Computed values

[r2SCAN+D3(BJ)] WMoS2Te2 (Cm), sheet, 2 layers: cleaving energy = 0.4 J m⁻²
[LDA] Bi2Sb2S3Te3 (Cm), neutral Bi vacancy (next to 6 S), 30-atom cell, from the pure elements (remark: doubtful: it includes the strain energy of another functional's geometry): E_form = 2.7 eV
[r2SCAN] BiNb6Sb (#200), neutral antisite Nb on the Bi sublattice (Nb_Bi), 32-atom supercell: average nearest-neighbor outward relaxation at the defect site = -0.044 Å, maximum displacement of a host atom from its unrelaxed position = 0.045 Å
[MACE-MPA-0 (machine-learned potential)] ScV3NiN5 (Amm2) (remark: doubtful: the cell and its end members may not have kept one structure): mixing energy relative to ScV4N5 and ScNi4N5 in the P4/mmm structure = -59.27 meV per atom
[PBEsol] ordered Hf0.75Zr0.25O2 (#25), neutral O vacancy (V_O) (site 6 of 6), 24-site supercell, all Δμ = 0 relative to the elemental phases (remark: doubtful: it includes the strain energy of another functional's geometry): E_form = 6.2 eV
[PET-OMAD-S (machine-learned potential)] Cd2MgS3(010) slab (#44), 12.2 Å thick film: E_surf = 0.4 J m⁻²
[PBEsol] GeP, As incorporated on the Ge sublattice (As_Ge) (site 3 of 3) in a sheet, substituted fraction x = 1/18: calculated largest eigenvalue gap in the neighborhood of the Fermi level = 1.188 eV, calculated energy gap between occupied and unoccupied states = 0.034 eV
[B3LYP] CdI2-type MgBr2 (#164), In incorporated on the Mg sublattice (In_Mg), biaxial ε∥ = -0.5% on (0001), 11.1% In (remark: doubtful): total spin magnetic moment of the cell = 1 μ_B
[PET-OMat-S (machine-learned potential)] Pd(001) slab, 9.8 Å thick film: E_surf = 1.5 J m⁻² [lab value: Pd (fcc, Fm-3m): mean surface energy 2.1 J/m²]
[PBE] In4P2AsSb(010) slab (#8), 8.7 Å thick film: mean nearest-neighbor separation = 2.610 Å, geometric slab thickness excluding atomic radii = 7.650 Å, shortest interatomic distance d_min = 2.542 Å
[PBEsol] V6O7F5 (#38): electronic DOS in a window of about ±0.4 eV centered on the Fermi energy = 0.516 states/eV per atom, spin polarization near EF = 95.06 %, maximum local spin moment = 1.563 μ_B
[TPSS] W2ReO9 (#164) (remark: doubtful: it includes the strain energy of another functional's geometry): ΔEf = -1.9 eV per atom
[PBEsol] ordered Zr0.5Ti0.5Si (#26), neutral Ti vacancy (V_Ti), 32-atom supercell: electronic DOS in a window of about ±0.4 eV centered on the Fermi energy = 0.442 states/eV per atom
[PET-OMAD-S (machine-learned potential)] MoW2C3 (#187), neutral antisite W on the Mo sublattice (W_Mo), 24-site supercell, all Δμ = 0 relative to the elemental phases: E_form = 0.0 eV
[PW91] CuAu-ordered Al0.5Ga0.5N (remark: doubtful: it includes the strain energy of another functional's geometry): mixing energy relative to GaN and AlN in the F-43m structure = 1.770 meV per atom
[PBE] MgCdSe2 (R3m), neutral Se-on-Mg antisite, 28-atom cell, from the pure elements: E_form = 4.0 eV